CaLaCuZn [#216] | DFT (r2SCAN) | formation energy -0.20 eV per atom